Computed values

Q: What does HSE06@PBE give for LaAlO3 (Imma) (+1.12% shear strain between [100] and [010])?
A: The computed band gap E_g is 5.75 eV.
Experimentally, unstrained LaAlO3 (amorphous) has a band gap of 5.6 eV.